{"formula": "LaIrSiC", "sg": "P4/nmm", "xc": "HSE06", "formation enthalpy [eV atom⁻¹]": -0.75}